Calculated properties

Formula, Space group, System, Theory, Remark, Result
silicon nitride wet-etch step in which aqueous HF with acetic acid breaks the Si-N bond of the model cluster Si(NH2)2(OH)-NHSiH3, -, "explicit solvation by 3 extra waters, 1 molar etchant in preassociated form, associative channel", r2SCAN-D4/SMD//B3LYP-D4, "this method missed its lab check; probably overstates the barrier, as another protonated group would leave first; ωB97M-V's Si-N barriers are far below those from measured etch rates", Δ‡G at 25 °C (greatest increase from the reactants or any preceding local minimum) 22.3 kJ mol⁻¹; log10(k_Eyring/s⁻¹) per bond at 25 °C with 1 mol/L pre-associated etchant 8.9
Al-doped rutile TiO2 with 2 Al replacing Ti and 1 O vacancy per 8 formula units, -, "coherent (110) epitaxy on RuO2, most stable of the configurations tested, Cm", r2SCAN+rVV10, not checked against measurements; the film keeps a shear from its dopants' order, in-plane strain ε∥ applied via the basal lattice parameter (> 0 for tension) -1.49 %; in-plane strain imposed via lattice parameter c (positive = tensile) 5.16 %
AlSb, F-43m, "Mo on Al's site, charge +1, 2 unpaired electrons", DFT (r2SCAN), -, Mo off-centering distance d_off 0.03 Å
(001) silicon with HfO2 over an interlayer of SiO2, -, O atom (bonded to 1 Si at 1.69 Å and 3 Hf at 2.31 to 2.53 Å; 4.6 Å from the defect's centre; 1.1 Å into the amorphous HfO2 from the SiO2/HfO2 interface nearest the channel's upper face) at an O vacancy (charge +2; 0.1 Å into the amorphous SiO2 from the SiO2/HfO2 interface nearest the channel's upper face) in a stack, r2SCAN ΔSCF on HSE06 geometries, atoms' shifts narrowly missed their lab check; one small model of the interface; includes a wider rearrangement of the stack; a final state kept from drawing electrons into an empty level; includes this model's interface dipole, "EB(O 1s) − mean EB(O 1s, interior of defect-free a-SiO2 on the upper channel face) 0.01 eV"
zincblende InP, -, Cu_In center, r2SCAN+rVV10 with HSE06 band edges, this method missed its lab check, lowest stable defect charge state -2 e
platinum interstitial in amorphous Al2O3, -, "charge q = -1, EF − E_VBM = Eg/2, mean of the per-cell minimum-energy sites", HSE06 on r2SCAN geometries, not checked against measurements; a learned potential made the glass, insertion energy relative to an isolated Pt atom -0.53 eV
the reaction SiHI2* → SiI2* + H* on Si-terminated Mo3Si(110) precovered with 11.8 Si per nm², -, 1.35 nm² cell, RPBE//rev-vdW-DF2, -, "activation barrier relative to the adsorbed reactant 0.71 eV; ETS(covered) − ETS(clean), both relative to the gas phase 0.89 eV"
a 3-atom Zn cluster on α-cristobalite SiO2(101) with 4.9 F per nm², -, "lowest form found, unreacted with the surface", DFT (PBEsol), the same calculation in r2SCAN+rVV10 missed its lab check; the flat form isn't level, "Eb = [n E_adatom/slab − E_cluster/slab − (n − 1) E_slab]/n 0.18 eV; reaction energy for cluster(N) → cluster(N−1) + isolated adatom, all adsorbed 0.41 eV; E_form per atom (vs. bulk metal) 1.37 eV; binding energy per atom relative to free atoms (positive = bound) 0.21 eV"
"hydroxylated wurtzite ZnO(0001), with 5.6 bridging OH per nm²", -, "surface Zn atom (bonded to 4 O; 1.3 Å below the adsorbate-free surface's top heavy atom) beside the adsorbed product of the step OH* + H2O2 → OOH* + H2O, coverage 0.92 per nm²", HSE06 ΔSCF on r2SCAN+rVV10 geometries, "the slab has an unscreened polarization field; the slab's own field lowers the top's lines by roughly 0.2 eV against the substrate's; its calibration, in a metal, may not carry over; the product may have lower forms", "Zn 2p3/2 BE (vs. E_vac of the adsorbate-free surface, one-point calibration to experiment) 1024.84 eV"
reaction MoI4* + Zn* → MoI3* + ZnI* on Mo(110) precovered with 14.3 Zn per nm², -, surface cell area 1.12 nm², r2SCAN+rVV10//rev-vdW-DF2, "the same calculation in rev-vdW-DF2 missed its lab check on clean surfaces' barriers; the path's real top is probably higher; only an estimate, as no saddle converged", "ETS − EIS, with the reactants adsorbed separately as the initial state 0.19 eV"
amorphous indium-gallium oxide (1:2 In:Ga), -, nearest metal to an H on metal at interstitial H (charge -1), LAK ΔSCF on r2SCAN geometries, "not checked against measurements; a learned potential made the glass; without the cell's charged background, about 0.2 eV higher per unit of positive charge; some sites include a lasting rearrangement of the glass; most sites probably have a lower form", "Ga 2p binding energy minus its mean value in the defect-free film (averaged over 22 Ga sites) -0.29 eV; lowest Ga 2p binding energy shift among 22 Ga sites with respect to the Ga average in the defect-free film -0.65 eV; Ga 2p core-level binding energy shift relative to the Ga average in the defect-free film (maximum over 22 sites where the atom is Ga) 0.14 eV; site-averaged gallium 2p core-electron binding energy shift (ΔCEBE) for the 8 sites bonded to 3 oxygen and 1 hydrogen atoms, relative to the gallium mean in the defect-free film -0.34 eV; site-averaged gallium 2p core-electron binding energy shift (ΔCEBE) for the 12 sites bonded to 4 oxygen and 1 hydrogen atoms, relative to the gallium mean in the defect-free film -0.28 eV; In 3d binding energy minus its mean value in the defect-free film (averaged over 10 In sites) -0.11 eV"
"AB-type thermal ALD process for Ir on Ir(211) (A = Ir(C2H4)2Cp, B = CH3OH)", -, "doses: 10 Pa for 2 s then 100 Pa for 10 s, with 5 s purges", a mean-field microkinetic model on optB88-vdW//rev-vdW-DF2 (worse than guessing on published processes), "this model missed its lab check; every site acts as a step edge in the model; the precursor already loosens a ligand as it lands; the model has no sink for the precursor's carbon, so any that stays limits growth; no growth of Ir, with solid C favoured; that may be false, as this functional puts deposition too far uphill", net Ir GPC at 400 °C 0.0082 atoms/nm²
monoclinic O2Zr, P2_1/c, "(Nb_Zr–Sr_Zr) defect complex, charge 0, spin 1/2, about C1 symmetry, nucleus: O with 2 Zr at 2.04 to 2.10 Å, 1 O at 2.09 Å and 1 Sr at 2.38 Å, with the most spin", r2SCAN on HSE06 geometries, this charge is never the stable one, ¹⁷O CQ -7.97 MHz; spin density integrated over the atom's Voronoi cell 0.512 electrons
amorphous Ga2O3 (a-Ga2O3), -, "Ga atom (bonded to 5 O; 2.67 Å from the defect) at interstitial H (charge +1; as a hydroxyl; nearest metals Ga at 2.4 Å, Ga at 2.4 Å, Ga at 2.6 Å, Ga at 2.7 Å and Ga at 3.4 Å)", LAK on r2SCAN geometries, such values missed their lab check; a learned potential made the glass, C_Q (e²qQ/h) of ⁷¹Ga -13.5 MHz
diamond cubic Si, -, "(Se_Si–O_i) defect complex, charge +1, spin 1/2, about Cs symmetry, nucleus: Se with 4 Si at 2.43 to 2.59 Å, part of the defect, 2.59 Å from the atom with the most spin", r2SCAN on HSE06 geometries, probably depends on the cell's size, spin density integrated over the atom's Voronoi cell 0.021 electrons
amorphous gallium-zinc oxide (1:1 Ga:Zn), -, "Ga atom (bonded to 4 O; 3.05 Å from the defect) at an O vacancy (charge 0; the missing O was bonded to 2 Ga and 1 Zn; nearest metals Ga at 1.7 Å, Zn at 1.9 Å, Ga at 2.9 Å, Ga at 3.0 Å and Ga at 3.6 Å)", HSE06 on r2SCAN geometries, such values missed their lab check; a learned potential made the glass; includes a lasting rearrangement of the glass, C_Q (e²qQ/h) of ⁷¹Ga -19.5 MHz
4H-CSi, P6_3mc, "Be_Si center, Wyckoff 2b site, 4-fold coordinated by C, mean neighbour distance 1.89 Å", hybrid DFT (HSE06), -, beryllium displacement from the lattice site in the 0 charge state 0.19 Å
transition state for gas-phase ligand exchange between Ni(CH2CHCH2)2 and GeH4 to give NiH(CH2CHCH2) and GeH3CH2CHCH2, -, on the singlet potential energy surface, ωB97X-D3(BJ), -, imag. freq. (abs. value) 165 1/cm; d(Ni–Ge) of the additional bond between the reactants 2.44 Å; Mayer bond order of the additional Ni–Ge bond between the two reactants 0.39; d(C–H) of the additional bond between the reactants 2.27 Å; Mayer bond order of the additional C–H bond between the two reactants 0.12; sum of Hirshfeld charges on the atoms of the first reactant 0.05 e
ordered Hf0.5Zr0.5O2, Pc, "(C_O–Y_Hf) defect complex, ordered alloy, ground-state structure in each charge state", hybrid DFT (HSE06), the pair may not be bound; the supercell may bias an open shell's anisotropy; not checked against measurements, "P_min (q = -2, EF at VBM), lowest principal value of the elastic dipole tensor Pij (P > 0 for expansion) 12.6 eV; middle of the three eigenvalues of the elastic dipole P, charge state q = -2, Fermi level pinned at the VBM, P > 0 for expansion 19.7 eV; largest elastic dipole eigenvalue at charge -2, Fermi energy at the valence-band maximum (positive if the lattice expands) 23.3 eV"
alpha-quartz GeO2, P3121, "Hf on Ge's site next to Si on Ge's site, charge +1, spin 1/2, about C1 symmetry, nucleus: Si with 4 O at 1.59 to 1.69 Å, part of the defect, 1.69 Å from the atom with the most spin", hybrid DFT (HSE06), "HSE06, which gave the structure, may spread the hole too far", spin density integrated over the atom's Voronoi cell -0.017 electrons; PAW-sphere s spin population of the atom -0.004 electrons; spin-up minus spin-down p occupation in the atom's PAW sphere -0.011 electrons; d-orbital spin population in the atom's PAW sphere -0.005 electrons
protonolysis channel of the gas-phase AlH(CH3)2 + CH3CH(CH3)OH reaction leading to Al(CH3CH(CH3)O)(CH3)2 + H2, -, -, CCSD(T)//ωB97X-D3(BJ), the same calculation in ωB97M-V missed its lab check on activation energies, activation enthalpy at 298 K relative to the separated reactants on the singlet surface -35.4 kJ mol⁻¹
zincblende SeZn, -, "V_Zn center, net magnetization 1 μB (q = -1), 0 μB (q = -2)", HISS, "such barriers missed their lab check, and real ones can be far lower", "ΔEb for electron capture, q = -1 (classical, from potential energy curves along the configuration coordinate) 1.31 eV"
monoclinic HfO2, P2_1/c, "(Y_Hf–Li_i) defect complex, charge +1, spin 1/2, about C1 symmetry, nucleus: O with 3 Hf at 2.04 to 2.18 Å, 2.65 Å from the atom with the most spin", r2SCAN on HSE06 geometries, "a lower, rearranged state exists", ¹⁷O CQ -1.96 MHz; spin density integrated over the atom's Voronoi cell 0.120 electrons
Ti at the Σ19 (331)[1-10] symmetric tilt grain boundary in fcc Al, -, "Al-site substitution, solute areal density 5.75 nm⁻²", DFT (r2SCAN), -, "nearest-neighbor Ti-Al distance (shortest) 2.77 Å; d_min(Ti-Ti) 2.82 Å; segregation-induced normal expansion of the grain boundary, relative to the undecorated boundary 0.10 Å"